We ran r2SCAN+U on AlMnTlF6 (space group #74) and found that its average spin moment per Mn atom including induced moments is 5 Bohr magnetons.
We ran r2SCAN+U on BaCuS2O8 (space group #2) and found that its average spin moment per Cu atom including induced moments is 1 Bohr magnetons.
When MnHf3Sc3Sb2 (space group #189) is calculated with r2SCAN, the average spin moment per Mn atom including induced moments is 2.39 Bohr magnetons.
We ran r2SCAN+U on Cr2MnBaO8 (space group #164) and found that its average spin moment per Mn atom including induced moments is 5 Bohr magnetons.
We ran r2SCAN on Fe2YSiP (space group #107) (remark: With all its spins parallel, the crystal lies 16 meV per spin above this order in r2SCAN, which is far less than in the model. So its spins don't follow the model, and none of these values can be relied on) and found that its average spin moment per Fe atom including induced moments is 1.9 Bohr magnetons.
When VRb2I4Cl2 (space group #12) is calculated with r2SCAN+U+rVV10, the average spin moment per V atom including induced moments is 1 Bohr magnetons.
When Sr6CuRu2O12 (space group C2/m) is calculated with r2SCAN, the average spin moment per Cu atom including induced moments is 0.98 Bohr magnetons and the average spin moment per Ru atom including induced moments is 2.8 Bohr magnetons.
We ran r2SCAN+U+rVV10 on NaIn2VCl6 (space group Pnnm) and found that its average spin moment per V atom including induced moments is 2 Bohr magnetons.
When CsGdZnSe3 (space group Cmcm) is calculated with r2SCAN+rVV10, the average spin moment per Gd atom including induced moments is 7 Bohr magnetons.
When MnNaRb2F6 (space group #139) is calculated with r2SCAN+U, the average spin moment per Mn atom including induced moments is 4 Bohr magnetons.
When CsTiVF6 (space group Imma) is calculated with r2SCAN+U, the average spin moment per Ti atom including induced moments is 1 Bohr magnetons and the average spin moment per V atom including induced moments is 3 Bohr magnetons.
We ran r2SCAN+rVV10 on SrTcCl6 (space group R-3) and found that its average spin moment per Tc atom including induced moments is 3 Bohr magnetons.
When MoZnKF6 (space group #74) is calculated with r2SCAN+U, the average spin moment per Mo atom including induced moments is 3 Bohr magnetons.
We ran r2SCAN on CrMg2LaN4 (space group #31) and found that its average spin moment per Cr atom including induced moments is 1 Bohr magnetons.
When PbFeO4B (space group #62) is calculated with r2SCAN+U, the average spin moment per Fe atom including induced moments is 5 Bohr magnetons.
We ran r2SCAN on Ir3Ni (space group #12) and found that its average spin moment per Ni atom including induced moments is 1.02 Bohr magnetons.
When VInKCl6 (space group #163) is calculated with r2SCAN+U+rVV10, the average spin moment per V atom including induced moments is 3 Bohr magnetons.
We ran r2SCAN+rVV10 on C26H22MnN12 (space group #2) and found that its average spin moment per Mn atom including induced moments is 5 Bohr magnetons.
When MnZr5 (space group #123) is calculated with r2SCAN, the average spin moment per Mn atom including induced moments is 3.38 Bohr magnetons.
We ran r2SCAN on Rb3AgF7 (space group P4/mbm) and found that its average spin moment per Ag atom including induced moments is 1 Bohr magnetons.
When C16H20Cl2FeMnN6O2 (space group #2) is calculated with r2SCAN+rVV10, the average spin moment per Mn atom including induced moments is 5 Bohr magnetons.
When VGa2ZnO6 (space group #15) is calculated with r2SCAN+U, the average spin moment per V atom including induced moments is 1 Bohr magnetons.
When PdAg2TlBr8 (space group #10) is calculated with r2SCAN, the average spin moment per Pd atom including induced moments is 0.98 Bohr magnetons.
We ran r2SCAN+U on WVF6 (space group #148) and found that its average spin moment per V atom including induced moments is 3 Bohr magnetons and its average spin moment per W atom including induced moments is 2 Bohr magnetons.